DFT results

oxidation by aqueous H₂SO₅ of the Si–Si bond in silicon modeled as a SiH(OH)₂–SiH₃ cluster, concerted oxidation pathway, 3 extra explicit waters, 1 mol L⁻¹ pre-associated etchant | ωB97M-V/SMD//B3LYP-D4 (remark: this method missed its lab check) | Gibbs energy of the reactant complex relative to the separated reactants (25 °C): 16.7 kJ/mol | Gibbs energy of the transition state relative to the separated reactants (2 Si-O bonds form, Si-Si breaks, O-O breaks and 3 H transfers, 25 °C): 80.8 kJ/mol | Gibbs energy of the product complex relative to the separated reactants (25 °C): -542.0 kJ/mol
polar o-phase (Pca21) HfO₂ (111) film with 6 layers of metal ions and vacuum on both sides, c-axis polarization, 1×2 cell (90 Å²) containing 1 O vacancy and 2 Al in place of Hf, the dopants in the outermost cation plane on the P− side, with 2 OH⁻ adsorbed on P+ and 2 H⁺ on P− | LDA on r2SCAN+rVV10 geometries (remark: the same calculation in r2SCAN+rVV10 missed its lab check; includes a lasting rearrangement of the host) | segregation energy from the film's middle (negative if favorable): -1.123 eV per Al
a-SiO₂ functionalized with OH at 4.1 groups/nm², C atom (in a molecule with no bond to the surface; bonded to 3 H and C; one of 3 alike) of intact adsorbed tBuCOOH, surface coverage 0.69 nm⁻² | HSE06 ΔSCF on r2SCAN+rVV10 geometries (remark: not checked against measurements; one small patch, and a learned potential made the glass; the surface is metastable, as it has a lower form) | core-level C 1s binding-energy shift (relative to C bonded to 3 H and C in gaseous tBuCOOH, a mean over 3 such atoms): -0.51 eV
hydroxylated monoclinic HfO2(001), with 7.6 bridging OH per nm², C atom (bonded to 3 H and C) of intact adsorbed EtOH, coverage 0.95 per nm² | PBEsol ΔSCF on r2SCAN+rVV10 geometries (remark: not checked against measurements) | core-level C 1s binding-energy shift (relative to C bonded to 3 H and C in gaseous EtOH): -0.24 eV
InGaZnO4 (R3m) with Sb on 25% of the Ga sites (3.1×10²¹ cm⁻³), crystal with Ga and Zn in separate layers, periodic array of neutral dopants, at the undoped r2SCAN lattice, site symmetry m, no spin-orbit coupling | LAK on r2SCAN geometries (remark: not checked against measurements; other states lie between the host-like edges) | calculated change in the band gap on doping (between the host-like band edges): 0.940 eV
bare Ir(111) slab, Ti atom (bonded to 4 O) of intact adsorbed Ti(OiPr)4, surface coverage 0.63 nm⁻² | RPBE ΔSCF on r2SCAN+rVV10 geometries (remark: not checked against measurements; less sure for a transition metal in a compound) | core-level Ti 2p3/2 binding-energy shift (relative to Ti bonded to 4 O in gaseous Ti(OiPr)4, after adding the adsorbate-free surface's work function): -0.64 eV
H₂O₂(ads) → OOH(ads) + H(ads) on MeCp-covered Rh(111) (1.9 MeCp/nm²), slab cell with a surface area of 1.57 nm² | r2SCAN+rVV10//rev-vdW-DF2 (remark: the same calculation in rev-vdW-DF2 missed its lab check on clean surfaces' barriers; the slab's lower magnetic state isn't used) | activation barrier from the adsorbed reactant: 0.52 eV
HZO (HfZrO₄) in Pc, substitutional scandium impurity at the hafnium site paired with a substitutional silicon impurity at the hafnium site, polar orthorhombic phase, Hf and Zr in alternate (001) planes, charge 0, spin 1/2, about C1 symmetry, nucleus: O with 1 Si at 1.76 Å, 1 Zr at 2.50 Å and 1 Sc at 2.80 Å, with the most spin | r2SCAN on HSE06 geometries (remark: a lower, rearranged state exists) | quadrupole coupling eQVzz/h of ¹⁷O: -10.2 MHz | net spin on the atom (in its Voronoi cell): 0.684 electrons